Calculated properties

Calculations on Si on Ga's site next to a vacancy of P in zinc-blende GaP (space group F-43m) with DFT-HSE06 (remark: Si_Ga–v_P can rearrange into a lower defect; v_P(-3) can rearrange into a lower defect; v_P can rearrange into a lower defect; a lower state of v_P(-3) may be missing) yield a binding energy for E$_F$ at the CBM (positive = bound) of 0.79 eV.

Calculations on substitutional aluminum on the zinc site ($\mathrm{Al_{Zn}}$) in PtZnLa$_2$O$_6$ (space group P2$_1$/c) with r2SCAN with HSE06 band edges yield an unpaired electron count at charge +1 of 0.00, an unpaired electron count at charge 0 of 1 and an unpaired electron count at charge -1 of 0.00.

With r2SCAN on a learned potential's paths, we obtain for calcium interstitial migration in In$_2$Ca$_6$O (space group Fm$\bar{3}$m) (path: the easiest that leads in all three directions) an activation energy for migration in all three dimensions of 0.25 eV.

With r2SCAN+rVV10, we obtain for SrLaGaS4 (010) (space group P2_1/m, No. 11) (top layer S, then SrLaGaS2, from the bulk band edges) a VBM depth below vacuum of 5.98 eV.